antifluorite dirhodium phosphide by PBEsol + Boltzmann transport with electron-phonon scattering (remark: the same calculation in r2SCAN missed its lab check on Hall coefficients for a constant mean free path) → ordinary weak-field Hall coefficient at 295 K (negative if electron-like) 2.40 ×10⁻¹⁰ m³/C, phonon-limited Hall mobility at 295 K 63 cm²/(V s)
orthorhombic BaIn2 (Imma), r2SCAN structure, axes a < b < c by PBEsol + Boltzmann transport with a constant relaxation time (remark: the same calculation in r2SCAN missed its lab check on Hall coefficients for a constant mean free path) → ordinary weak-field Hall coefficient at 295 K (negative if electron-like) (field along a) -3.39 ×10⁻¹⁰ m³/C, ordinary weak-field Hall coefficient at 295 K (negative if electron-like) (field along b) -0.526 ×10⁻¹⁰ m³/C, ordinary weak-field Hall coefficient at 295 K (negative if electron-like) (field along c) -3.90 ×10⁻¹⁰ m³/C, ordinary weak-field Hall coefficient at 295 K (negative if electron-like) (averaged over directions) -2.61 ×10⁻¹⁰ m³/C
nickeline (NiAs) (P63/mmc), r2SCAN structure by PBEsol + Boltzmann transport with a constant mean free path (remark: the same calculation in r2SCAN missed its lab check; the lattice has imaginary phonons at 295 K in one or more functionals; the mean Hall coefficient's sign depends on the scattering that is assumed) → ordinary weak-field Hall coefficient at 295 K (negative if electron-like) (field along a) -0.020 ×10⁻¹⁰ m³/C, ordinary weak-field Hall coefficient at 295 K (negative if electron-like) (field along c) -1.34 ×10⁻¹⁰ m³/C, ordinary weak-field Hall coefficient at 295 K (negative if electron-like) (averaged over directions) -0.459 ×10⁻¹⁰ m³/C
orthorhombic Y2B3C2 (Cmmm), r2SCAN structure, axes a < c < b by LAK + Boltzmann transport with a constant relaxation time (remark: the same calculation in r2SCAN missed its lab check on Hall coefficients for a constant mean free path; a component's sign depends on the scattering that is assumed) → ordinary weak-field Hall coefficient at 295 K (negative if electron-like) (field along a) 0.371 ×10⁻¹⁰ m³/C, ordinary weak-field Hall coefficient at 295 K (negative if electron-like) (field along b) -0.708 ×10⁻¹⁰ m³/C, ordinary weak-field Hall coefficient at 295 K (negative if electron-like) (field along c) 4.93 ×10⁻¹⁰ m³/C, ordinary weak-field Hall coefficient at 295 K (negative if electron-like) (averaged over directions) 1.53 ×10⁻¹⁰ m³/C
orthorhombic La2Zn5Pb (Cmcm), r2SCAN structure, axes a < c < b by HSE06 + Boltzmann transport with a constant relaxation time (remark: the same calculation in r2SCAN missed its lab check on Hall coefficients for a constant mean free path; a component's sign depends on the scattering that is assumed; so anisotropic that a polycrystal's value can lie far from the mean) → ordinary weak-field Hall coefficient at 295 K (negative if electron-like) (field along a) -8.23 ×10⁻¹⁰ m³/C, ordinary weak-field Hall coefficient at 295 K (negative if electron-like) (field along b) 1.39 ×10⁻¹⁰ m³/C, ordinary weak-field Hall coefficient at 295 K (negative if electron-like) (field along c) 6.96 ×10⁻¹⁰ m³/C, ordinary weak-field Hall coefficient at 295 K (negative if electron-like) (averaged over directions) 0.041 ×10⁻¹⁰ m³/C
L21 ScNi2In by RPBE + Boltzmann transport with electron-phonon scattering (remark: the same calculation in r2SCAN missed its lab check on Hall coefficients for a constant mean free path) → ordinary weak-field Hall coefficient at 295 K (negative if electron-like) 0.687 ×10⁻¹⁰ m³/C, phonon-limited Hall mobility at 295 K 4.5 cm²/(V s)
rhombohedral PtTe (R-3m), r2SCAN structure by r2SCAN + Boltzmann transport with a constant mean free path (remark: this method missed its lab check; without dispersion, so weakly bound layers or chains may lie too far apart) → ordinary weak-field Hall coefficient at 295 K (negative if electron-like) (field along a) 1.61 ×10⁻¹⁰ m³/C, ordinary weak-field Hall coefficient at 295 K (negative if electron-like) (field along c) 2.08 ×10⁻¹⁰ m³/C, ordinary weak-field Hall coefficient at 295 K (negative if electron-like) (averaged over directions) 1.77 ×10⁻¹⁰ m³/C
orthorhombic YPdAl, r2SCAN structure, axes b < a < c by HSE06 + Boltzmann transport with a constant relaxation time (remark: the same calculation in r2SCAN missed its lab check on Hall coefficients for a constant mean free path; a component's sign depends on the scattering that is assumed) → ordinary weak-field Hall coefficient at 295 K (negative if electron-like) (field along a) 1.07 ×10⁻¹⁰ m³/C, ordinary weak-field Hall coefficient at 295 K (negative if electron-like) (field along b) -8.25 ×10⁻¹⁰ m³/C, ordinary weak-field Hall coefficient at 295 K (negative if electron-like) (field along c) 3.84 ×10⁻¹⁰ m³/C, ordinary weak-field Hall coefficient at 295 K (negative if electron-like) (averaged over directions) -1.11 ×10⁻¹⁰ m³/C
tetragonal LuCu2Si2 (I4/mmm), r2SCAN structure by r2SCAN + Boltzmann transport with a constant mean free path (remark: this method missed its lab check) → ordinary weak-field Hall coefficient at 295 K (negative if electron-like) (field along a) 2.77 ×10⁻¹⁰ m³/C, ordinary weak-field Hall coefficient at 295 K (negative if electron-like) (field along c) 1.26 ×10⁻¹⁰ m³/C, ordinary weak-field Hall coefficient at 295 K (negative if electron-like) (averaged over directions) 2.27 ×10⁻¹⁰ m³/C
LaPdCd2 (Cmcm), r2SCAN structure, axes a < c < b by r2SCAN+SOC + Boltzmann transport with a constant mean free path (remark: the same calculation in r2SCAN missed its lab check; a component's sign depends on the scattering that is assumed; so anisotropic that a polycrystal's value can lie far from the mean) → ordinary weak-field Hall coefficient at 295 K (negative if electron-like) (field along a) 1.16 ×10⁻¹⁰ m³/C, ordinary weak-field Hall coefficient at 295 K (negative if electron-like) (field along b) 4.22 ×10⁻¹⁰ m³/C, ordinary weak-field Hall coefficient at 295 K (negative if electron-like) (field along c) 4.23 ×10⁻¹⁰ m³/C, ordinary weak-field Hall coefficient at 295 K (negative if electron-like) (averaged over directions) 3.21 ×10⁻¹⁰ m³/C
K (Cmcm), r2SCAN structure, axes a < b < c by HSE06 + Boltzmann transport with a constant relaxation time (remark: the same calculation in r2SCAN missed its lab check on Hall coefficients for a constant mean free path; in the main functional it relaxed into a higher symmetry) → ordinary weak-field Hall coefficient at 295 K (negative if electron-like) (field along a) -4.85 ×10⁻¹⁰ m³/C, ordinary weak-field Hall coefficient at 295 K (negative if electron-like) (field along b) -4.84 ×10⁻¹⁰ m³/C, ordinary weak-field Hall coefficient at 295 K (negative if electron-like) (field along c) -4.79 ×10⁻¹⁰ m³/C, ordinary weak-field Hall coefficient at 295 K (negative if electron-like) (averaged over directions) -4.83 ×10⁻¹⁰ m³/C
rhombohedral dibarium nitride (R-3m) by r2SCAN + Boltzmann transport with electron-phonon scattering (remark: this method missed its lab check on Hall coefficients for a constant mean free path; without dispersion, so weakly bound layers or chains may lie too far apart; so anisotropic that a polycrystal's value can lie far from the mean) → ordinary weak-field Hall coefficient at 295 K (negative if electron-like) (field along a) -31.6 ×10⁻¹⁰ m³/C, ordinary weak-field Hall coefficient at 295 K (negative if electron-like) (field along c) -10.6 ×10⁻¹⁰ m³/C, ordinary weak-field Hall coefficient at 295 K (negative if electron-like) (averaged over directions) -24.6 ×10⁻¹⁰ m³/C
rhombohedral silver orthoborate (R32), r2SCAN structure by LAK + Boltzmann transport with a constant mean free path (remark: the same calculation in r2SCAN missed its lab check; its Fermi surface is small, so slight doping could change this greatly; the lattice has imaginary phonons at 295 K in one or more functionals; a component's sign depends on the scattering that is assumed) → ordinary weak-field Hall coefficient at 295 K (negative if electron-like) (field along a) 11.0 ×10⁻¹⁰ m³/C, ordinary weak-field Hall coefficient at 295 K (negative if electron-like) (field along c) -115 ×10⁻¹⁰ m³/C, ordinary weak-field Hall coefficient at 295 K (negative if electron-like) (averaged over directions) -31.0 ×10⁻¹⁰ m³/C
hexagonal Laves phase LaOs2, r2SCAN structure by HSE06 + Boltzmann transport with a constant mean free path (remark: the same calculation in r2SCAN missed its lab check; a component's sign depends on the scattering that is assumed) → ordinary weak-field Hall coefficient at 295 K (negative if electron-like) (field along a) -0.395 ×10⁻¹⁰ m³/C, ordinary weak-field Hall coefficient at 295 K (negative if electron-like) (field along c) -0.728 ×10⁻¹⁰ m³/C, ordinary weak-field Hall coefficient at 295 K (negative if electron-like) (averaged over directions) -0.506 ×10⁻¹⁰ m³/C
orthorhombic Lu2Pt (Pnma), r2SCAN structure, axes b < a < c by LAK + Boltzmann transport with a constant mean free path (remark: the same calculation in r2SCAN missed its lab check; a component's sign depends on the scattering that is assumed; so anisotropic that a polycrystal's value can lie far from the mean) → ordinary weak-field Hall coefficient at 295 K (negative if electron-like) (field along a) -1.32 ×10⁻¹⁰ m³/C, ordinary weak-field Hall coefficient at 295 K (negative if electron-like) (field along b) -0.779 ×10⁻¹⁰ m³/C, ordinary weak-field Hall coefficient at 295 K (negative if electron-like) (field along c) 1.77 ×10⁻¹⁰ m³/C, ordinary weak-field Hall coefficient at 295 K (negative if electron-like) (averaged over directions) -0.112 ×10⁻¹⁰ m³/C
orthorhombic LaNi5P3 (Cmcm), r2SCAN structure, axes a < c < b by HSE06 + Boltzmann transport with a constant mean free path (remark: the same calculation in r2SCAN missed its lab check) → ordinary weak-field Hall coefficient at 295 K (negative if electron-like) (field along a) 1.71 ×10⁻¹⁰ m³/C, ordinary weak-field Hall coefficient at 295 K (negative if electron-like) (field along b) 1.49 ×10⁻¹⁰ m³/C, ordinary weak-field Hall coefficient at 295 K (negative if electron-like) (field along c) 2.16 ×10⁻¹⁰ m³/C, ordinary weak-field Hall coefficient at 295 K (negative if electron-like) (averaged over directions) 1.78 ×10⁻¹⁰ m³/C
monoclinic Sc3RuC4 (C2/m), r2SCAN structure, axes b < c < a by r2SCAN+SOC + Boltzmann transport with a constant relaxation time (remark: the same calculation in r2SCAN missed its lab check on Hall coefficients for a constant mean free path; the mean Hall coefficient's sign depends on the scattering that is assumed; so anisotropic that a polycrystal's value can lie far from the mean) → ordinary weak-field Hall coefficient at 295 K (negative if electron-like) (averaged over directions) 6.44 ×10⁻¹⁰ m³/C
hexagonal niobium disilicide, r2SCAN structure by r2SCAN + Boltzmann transport with a constant mean free path (remark: this method missed its lab check; the mean Hall coefficient's sign depends on the scattering that is assumed) → ordinary weak-field Hall coefficient at 295 K (negative if electron-like) (field along a) 1.18 ×10⁻¹⁰ m³/C, ordinary weak-field Hall coefficient at 295 K (negative if electron-like) (field along c) 4.77 ×10⁻¹⁰ m³/C, ordinary weak-field Hall coefficient at 295 K (negative if electron-like) (averaged over directions) 2.37 ×10⁻¹⁰ m³/C
orthorhombic CaAuIn (Pnma), r2SCAN structure, axes b < a < c by HSE06 + Boltzmann transport with a constant mean free path (remark: the same calculation in r2SCAN missed its lab check) → ordinary weak-field Hall coefficient at 295 K (negative if electron-like) (field along a) 1.12 ×10⁻¹⁰ m³/C, ordinary weak-field Hall coefficient at 295 K (negative if electron-like) (field along b) -5.35 ×10⁻¹⁰ m³/C, ordinary weak-field Hall coefficient at 295 K (negative if electron-like) (field along c) -3.84 ×10⁻¹⁰ m³/C, ordinary weak-field Hall coefficient at 295 K (negative if electron-like) (averaged over directions) -2.69 ×10⁻¹⁰ m³/C
cubic Ag2ScAl (Fm-3m), r2SCAN structure by PBEsol + Boltzmann transport with a constant mean free path (remark: the same calculation in r2SCAN missed its lab check) → ordinary weak-field Hall coefficient at 295 K (negative if electron-like) 2.85 ×10⁻¹⁰ m³/C
tetragonal lanthanum aluminum germanide (I4_1md), r2SCAN structure by r2SCAN + Boltzmann transport with a constant mean free path (remark: this method missed its lab check; the bands' parts of the mean Hall coefficient nearly cancel, so unequal scattering could change even its sign) → ordinary weak-field Hall coefficient at 295 K (negative if electron-like) (field along a) -18.5 ×10⁻¹⁰ m³/C, ordinary weak-field Hall coefficient at 295 K (negative if electron-like) (field along c) 38.7 ×10⁻¹⁰ m³/C, ordinary weak-field Hall coefficient at 295 K (negative if electron-like) (averaged over directions) 0.536 ×10⁻¹⁰ m³/C
antiperovskite Y3SnC, r2SCAN structure by LAK + Boltzmann transport with a constant mean free path (remark: the same calculation in r2SCAN missed its lab check) → ordinary weak-field Hall coefficient at 295 K (negative if electron-like) -5.89 ×10⁻¹⁰ m³/C
hexagonal LaMgCu2 (P6_3/mmc), r2SCAN structure by r2SCAN+SOC + Boltzmann transport with a constant relaxation time (remark: the same calculation in r2SCAN missed its lab check on Hall coefficients for a constant mean free path; so anisotropic that a polycrystal's value can lie far from the mean) → ordinary weak-field Hall coefficient at 295 K (negative if electron-like) (field along a) 2.06 ×10⁻¹⁰ m³/C, ordinary weak-field Hall coefficient at 295 K (negative if electron-like) (field along c) 1.55 ×10⁻¹⁰ m³/C, ordinary weak-field Hall coefficient at 295 K (negative if electron-like) (averaged over directions) 1.89 ×10⁻¹⁰ m³/C
LaIrP (I41md), r2SCAN structure by PBEsol + Boltzmann transport with a constant relaxation time (remark: the same calculation in r2SCAN missed its lab check on Hall coefficients for a constant mean free path; a component's sign depends on the scattering that is assumed) → ordinary weak-field Hall coefficient at 295 K (negative if electron-like) (field along a) 1.71 ×10⁻¹⁰ m³/C, ordinary weak-field Hall coefficient at 295 K (negative if electron-like) (field along c) -0.905 ×10⁻¹⁰ m³/C, ordinary weak-field Hall coefficient at 295 K (negative if electron-like) (averaged over directions) 0.836 ×10⁻¹⁰ m³/C